We ran DFT (r2SCAN) on Ge2Pt2Sr in P4/nmm, no. 129 and found that its magnetization M is 0.00 Bohr magnetons per atom.

We ran DFT (r2SCAN) on InIrO6Sr2 in C2/m, no. 12 and found that its magnetization M is 0.00 Bohr magnetons per atom.

We ran DFT (r2SCAN) on BaBrI in Pnma, no. 62 and found that its magnetization M is 0.00 Bohr magnetons per atom.

We ran r2SCAN+U on CoF6FeHe2 in P2/m, no. 10 and found that its magnetization M is 0.00 Bohr magnetons per atom.

We ran r2SCAN+rVV10 on Ca2Cl2Te in R-3m, no. 166 and found that its magnetization M is 0.00 Bohr magnetons per atom.

We ran DFT (r2SCAN) on O4ThZr in P2_1/c, no. 14 and found that its magnetization M is 0.00 Bohr magnetons per atom.

When CaP2O3N2 in Pmc21 is calculated with DFT (PBE), the magnetization M is 0.00 Bohr magnetons per atom.

We ran hybrid DFT (HSE06) on K2Na2O3 in P-6m2, no. 187 and found that its magnetization M is 0.00 Bohr magnetons per atom.

When Ba3O9RaTa2 in P321, no. 150 is calculated with DFT (r2SCAN), the magnetization M is 0.00 Bohr magnetons per atom.

We ran DFT (r2SCAN) on cubic H3Sc and found that its magnetization M is 0.00 Bohr magnetons per atom.

We ran r2SCANh on Ca2Mg3ZnP4 in Pm and found that its magnetization M is 0.00 Bohr magnetons per atom.

We ran DFT (r2SCAN) on FeLa4Mg3Ni16 in P-43m, no. 215 and found that its magnetization M is 0.29 Bohr magnetons per atom.